Simulation summary

Al2Te5 in C2/c
functional: r²SCAN+rVV10
ρ_calc: 4.82 g/cm^3
formation energy with respect to competing phases: 15 meV per atom

B2 IrAl in Pm-3m
functional: DFT-r2SCAN
ρ_calc: 13.58 g/cm^3
formation energy with respect to competing phases: -130 meV per atom
cohesive energy: 6.40 eV atom⁻¹
density of states at the Fermi level: 0.18 per eV per atom
experiment: density = 13.709 g/cm³ (X-ray)

LiBN in Immm
functional: r²SCAN+rVV10
ρ_calc: 1.93 g/cm^3
formation energy with respect to competing phases: 115 meV per atom
cohesive energy: 5.12 eV atom⁻¹
density of states at the Fermi level: 0.05 per eV per atom

Nb4C3Sb2 in R-3m
functional: r²SCAN+rVV10
ρ_calc: 7.52 g/cm^3
cohesive energy: 6.72 eV atom⁻¹
density of states at the Fermi level: 0.384 per eV per atom

MgGeS3O12 in R3c
functional: DFT-r2SCAN
ρ_calc: 2.95 g/cm^3
formation energy with respect to competing phases: -4 meV per atom
cohesive energy: 4.52 eV atom⁻¹

Ni4YCa in Immm
functional: DFT-r2SCAN
ρ_calc: 5.82 g/cm^3
formation energy with respect to competing phases: 93 meV per atom
cohesive energy: 4.32 eV atom⁻¹
density of states at the Fermi level: 0.55 per eV per atom

Ti2Hf6N9 in Immm
functional: DFT-r2SCAN
ρ_calc: 10.80 g/cm^3
formation energy with respect to competing phases: 17 meV per atom
cohesive energy: 7.23 eV atom⁻¹
density of states at the Fermi level: 0.24 per eV per atom

In5Mg3TlTe12 in I-4
functional: r²SCAN+rVV10
ρ_calc: 5.33 g/cm^3
formation energy with respect to competing phases: 33 meV per atom